First-principles data

vdW-DF2 predicts that CdTa₂O₆ [P4₂/mnm] (remark: doubtful: it includes the strain energy of another functional's geometry) has a formation enthalpy of -2.76 eV/atom. PET-OMat-S (machine-learned potential) gives V5CdC2 [Immm] a formation enthalpy of -0.22 eV/atom.